Calculated properties

Compound, Symmetry, Case, Method, DOS near E_F (about ±0.4 eV) [states/eV per atom]
ScNi₆Si₆, P6/mmm, "Pt dopant on a Ni site (Pt_Ni), 16.7% Pt", HSE06, 0.281